Computed values

Ba3Al2Sn2, (100)-oriented film, approximately 11 Å thick
functional: HISS
calculated bandgap energy: 0.00 eV

Ga2AlPAs2 in Imm2, (010) surface plane, 5.9 Å thin film
functional: HSE06
calculated bandgap energy: 1.05 eV